Simulation summary

Compound, Space group, Functional, Reflectance (450 nm) [%], Reflectance (550 nm) [%], Reflectance (633 nm) [%], Reflectance (650 nm) [%]
ZrW6Mo5, Immm, r²SCAN, 56, 56, 59, 59